According to rev-vdW-DF2//r2SCAN+rVV10, the etch step (*Si)SiCl3 → *SiCl + SiCl2(g) (SiCl2 leaving) on Si(111), with one H on each top Si atom (1.15 nm² cell) (remark: not checked against measurements) has a ΔE_rxn before desorption of the products of 1.41 eV.

At the optB88-vdW//rev-vdW-DF2 level, the reaction BBr* → B* + Br* on W(110) (remark: the same calculation in rev-vdW-DF2 missed its lab check) shows an E_TS − E_IS, with the adsorbed reactant as initial state of 0.27 eV.

According to r2SCAN+rVV10, Ir on Pd's site in free-standing monolayer PdS2 (pentagonal) (remark: a lower bound, as the guest's own compounds aren't counted; not checked against measurements) has a formation energy of the neutral defect under S-rich conditions, with μ_Ir referenced to fcc Ir of 0.42 eV and a formation energy of the neutral defect under Pd-rich conditions, with μ_Ir referenced to fcc Ir of 1.07 eV.

At the vdW-DF2 level, atomic chlorine on the bare IrO₂(110) surface (coverage 0.83 per nm²) (remark: the same calculation in r2SCAN+rVV10 missed its lab check; the thin slab distorts) shows an adsorption energy (negative if bound) of -2.88 eV and an E_ad referenced to 0.5 Cl₂ of -1.74 eV.

At the RPBE//r2SCAN+rVV10 level, H2O adsorbed on a full inhibitor layer of (dimethylamino)trimethylsilane (bound by SiMe3(NMe2) → SiC5H14N* + ½ H2; 2.0 per nm²) on clean (110) surface of molybdenum (1.54 nm² cell) (remark: r2SCAN+rVV10 missed its lab check on layers' densities and losses; includes a rearrangement of the surface) shows a molecular adsorption energy (negative if bound) of 0.31 eV.

According to rev-vdW-DF2, Co(Me-amd)2 adsorbed on Co(0001) (Me-amd: N,N'-dimethylacetamidinate) (remark: this method missed its lab check) has an adsorption energy E_ads (negative = bound) of -3.46 eV and an E_form using solid Co and CH₄, NH₃ and H₂ gases as references of 7.18 eV.

According to rev-vdW-DF2, SiHBr₃/C49-TiSi₂(021) (Si-terminated, a < c < b) (remark: this method missed its lab check) has an adsorption energy E_ads (negative = bound) of -0.42 eV and an energy of formation from HBr(g), SiH₄(g) and H₂(g) of -2.72 eV.

According to HSE06 + Boltzmann transport with a constant relaxation time, AuIn₂ (space group Fm3̄m) (r2SCAN structure) (remark: the same calculation in r2SCAN missed its lab check on Hall coefficients for a constant mean free path) has an initial slope dρ_H/dB of the ordinary Hall resistivity at 295 K (negative if electron-like) of 1.06 ×10⁻¹⁰ m³/C.

According to PBEsol, a single Cu adatom on Ru(0001) with Sb in a quarter of its top layer (remark: the added element's arrangement is assumed) has an energy change on exchange with a surface atom of -0.732 eV.

According to r2SCAN ΔSCF on r2SCAN+rVV10 geometries, a C atom (in C4H10AlO; bonded to 3 H and C; one of 2 alike) of reacted AlMe2(OiPr) (split into C4H10AlO (on Rh) and CH3 (on Rh)) on bare Rh(111) (coverage 1.01 per nm²) (remark: its lab check passed, but had no case like this; other products may be lower) has a C 1s binding energy (referenced to the Fermi level, calibrated to one measured line) of 284.29 eV.

At the HSE06 level, a Va(In) center in zinc-blende InP (charge -2, spin 1/2, about C3v symmetry, nucleus: In with 4 P at 2.55 to 2.58 Å, 2.56 Å from the atom with the most spin, mean of 3 alike) (remark: the isotropic part lacks core polarization) shows a ¹¹⁵In HFC tensor principal value closest to zero of -89.4 MHz, an intermediate-magnitude principal value of the ¹¹⁵In hyperfine tensor of -93.5 MHz and a largest-magnitude principal value of the ¹¹⁵In hyperfine tensor of -99.0 MHz.

At the r2SCAN+rVV10 level, the band of the O-H stretch of hydrogen-bonded OH bonded to two Hf (the lower in wavenumber of 2 such; one mode per cell) at the reacting site after the step O-H* + HfI4 → O-HfI3* + HI on hydroxylated monoclinic HfO2(-111), with 2.3 terminal OH and 2.3 bridging OH per nm² (1.3 nm² cell) (remark: the product may have lower forms) shows a mean bond distance of the stretching bonds of 1.005 angstrom, an axial component of the bond's Cartesian interatomic force constant of 31.1 eV/Å² and a H···O hydrogen-bond length of 1.65 angstrom.

According to r2SCAN, an O atom (bonded to 2 In and 2 Zn; 3.25 Å from the defect) at an O vacancy (charge 0; the missing O was bonded to 1 In and 3 Zn; nearest metals Zn at 1.6 Å, In at 1.7 Å, Zn at 1.8 Å, Zn at 2.8 Å and Zn at 3.3 Å) in InGaZnO₄ with an amorphous structure (remark: not checked against measurements; a learned potential made the glass; includes a lasting rearrangement of the glass; with the core hole its sign may differ) has an initial-state contribution to the O 1s binding energy shift from the average over O atoms in the defect-free film of 0.02 eV and an O 1s BE shift (initial state only, same atom, defective minus pristine) of -0.13 eV.

At the PBE0-D3(BJ)//ωB97X-D3(BJ) level, the gas-phase dissociative electron attachment e⁻ + SiMe3(Me-amd) → SiMe2(Me-amd)⁻ (rearranged) + CH3 (Me-amd: N,N'-dimethylacetamidinato) (remark: not checked against measurements) shows a 0 K thermochemical threshold energy of 2.73 eV.

According to RPBE, Al-site Cu at the [11̄0] symmetric tilt Σ3 (111) grain boundary in CsCl-type IrAl (one solute atom per 0.62 nm²) (remark: not checked against measurements; the fracture surfaces are metastable) has an effect of solute on work of separation, per solute atom, Rice-Wang (positive = cohesion-enhancing, negative = embrittling), ground-state solute site on either fracture surface of 0.15 eV.

According to HSE06, a S(O) center in periclase (MgO) (net spin 0 μB at charge +4 and 1 μB at charge +3) (remark: one charge is never the lowest (negative U); an unsure charge correction; such energies were too low in their lab check) has a vertical emission energy for radiative electron capture at charge state +4 of 2.23 eV and a vertical photoionization energy for hole emission from charge state +4 of 4.31 eV.

According to ωB97M(2)//PBE0-D3(BJ), the gas-phase reaction SiMe3(NEt2) + NH3 → SiMe3(NH2) + HNEt2 (remark: not checked against measurements; the barrier from the reactants' complex may be much higher) has a one-step enthalpic barrier at 298 K, measured from the isolated reactants of 141.8 kJ mol⁻¹.

According to r2SCAN, the Oᵢ–Si(Ga) complex in monoclinic Ga₂O₃ (in its lowest form at each charge) (remark: not checked against measurements) has a relaxation volume at charge -1, Fermi level at the top of the valence band of 6.4 Å³, a relaxation volume at charge -1, Fermi level at the bottom of the conduction band of -0.9 Å³, a dE_f/dε_∥ ((001) biaxial strain, tension positive, charge state -1, E_F = E_VBM) of -109 meV/% and a formation energy change per unit tensile strain under [100] uniaxial stress, q = -1, E_F at the valence band maximum of -3 meV/%.

At the RPBE//rev-vdW-DF2 level, Al(CH₃)₃* dissociation to Al(CH₃)₂* and CH₃* on the Al-terminated θ-CuAl₂(001) surface at a precoverage of 6.8 CH₃ nm⁻² (1.46 nm² cell) (remark: the surface itself rearranges; the layer rearranges into a higher form than its reference, and a lower one may exist) shows a reverse activation barrier from the separately adsorbed products of 0.58 eV and a transition-state energy relative to the gas-phase reactant of 2.40 eV.

According to RPBE//r2SCAN+rVV10, the reaction H* + H* → H2(g) (recombinative desorption; both atoms leave one Ge atom) with both atoms from the first of two neighbouring top atoms that aren't dimerised (GeH-H and GeH-H) on H-covered Si(001)-2×1, with its top three layers of Ge (2.36 nm² cell) (remark: not checked against measurements) has a ΔE_rxn (separated products) of 0.34 eV and an energy of reaction to the adsorbed products (desorption not included) of 0.84 eV.

At the r2SCAN level, Fe on Al's site at the prismatic stacking fault on (11-20) in AlN (space group P63mc) (with a shift of 1/2[1-101], charge 0) shows a magnetic moment of the iron atom on the lattice site closest to the fault of 3.87 Bohr magnetons and a magnetic moment of the iron atom at a site remote from the fault plane of 3.89 Bohr magnetons.

At the HSE06 band edges on the r2SCAN+rVV10 line-up level, an MFM capacitor of tetragonal (P4mm) KNbO₃ (001) with its Rh-terminated RhAl(001) top and bottom electrodes shorted (17 cation planes thick, ending in KO, CsCl-type RhAl strained to fit the film, abrupt single-domain model) (remark: this method missed its lab check; the electrode is strained by up to 5.6%; carriers spilled into the film in r2SCAN+rVV10, so barriers and fields reflect a pinned band edge, not the interface) shows an electron barrier Φ_e at the interface with negative bound polarization charge of 1.11 eV, a Schottky barrier for electrons Φ_Bn (P toward the contact) of 0.21 eV, a hole barrier height for polarization directed away from the interface of 1.79 eV and a p-type Schottky barrier with polarisation pointing towards the interface of 2.70 eV.

According to HSE06, a B(C) center in Si₂CN₄ (space group Aea2) (with the pure elements as reservoirs) (remark: not checked against measurements) has an E_form (E_F at midgap) of -0.72 eV, a defect charge state q (E_F at midgap) of -1 e, a defect formation energy ΔH_D,q (q = 0, E_F = E_V) of 0.56 eV and a defect formation energy ΔH_D,q (q = -1, E_F = E_V) of 2.19 eV.

According to r2SCAN, Cr_Cu at the (111) intrinsic stacking fault in Cu (space group Fm3̄m) has a magnetic moment of the chromium atom on the lattice site closest to the fault of 3.41 Bohr magnetons and a magnetic moment of the chromium atom at a site remote from the fault plane of 3.39 Bohr magnetons.